Computed values

crystal & case & method & vacuum work function [eV] \\
\hline
Ta2HfGe2Si4 & (001)-cut slab, around 13 Å in thickness, indices relative to the ordered structure's axes, outermost Si exchanged for Ti & LDA & 4.44 \\